At the DD-r2SCAN level, S incorporated on the Si sublattice (SSi) in 4H-SiC (Si_k site, net magnetic moment 1 μB when the charge is +1 and 0 μB when it is 0) (remark: the same atoms are lower as another defect) shows a mass-weighted displacement ΔQ between the charge states (+1/0) of 0.91 amu^½ Å and a largest displacement of an atom between the charge states (+1/0) of 0.11 Å.
At the r2SCAN level, Ni incorporated on the Hf sublattice (NiHf) in baddeleyite-type HfO2 (total spin moment of 2 μB in the 0 charge state and 1 μB in the -1 charge state) (remark: the spin is unsure) shows a mass-weighted displacement ΔQ between the charge states (0/-1) of 2.92 amu^½ Å and a largest displacement of an atom between the charge states (0/-1) of 0.15 Å.
At the r2SCAN level, the H–Ge complex (H_{i}–Ge_{Si}) in c-Si (total spin moment of 0 μB in the +1 charge state and 1 μB in the 0 charge state) (remark: one charge is never the lowest (negative U)) shows a mass-weighted displacement ΔQ between the charge states (+1/0) of 0.49 amu^½ Å and a largest displacement of an atom between the charge states (+1/0) of 0.04 Å.
At the HISS level, a vacancy of O next to a vacancy of Si in alpha-quartz SiO2 (space group P3221) (net spin 1 μB at charge -1 and 0 μB at charge -2) (remark: it has rearranged away from the named sites) shows a mass-weighted displacement ΔQ between the charge states (-1/-2) of 2.69 amu^½ Å and a largest displacement of an atom between the charge states (-1/-2) of 0.33 Å.
According to HISS, interstitial H in β-Si3N4 (space group P63/m) (net spin 1 μB at charge 0 and 0 μB at charge -1, in a metastable form at charge -1) (remark: one charge is never the lowest (negative U)) has a mass-weighted displacement ΔQ between the charge states (0/-1) of 2.86 amu^½ Å and a largest displacement of an atom between the charge states (0/-1) of 0.75 Å.
According to HSE06, Cu on Ga's site in wurtzite GaN (space group P63mc) (net spin 3 μB at charge +1 and 2 μB at charge 0) has a mass-weighted displacement ΔQ between the charge states (+1/0) of 1.23 amu^½ Å and a largest displacement of an atom between the charge states (+1/0) of 0.07 Å.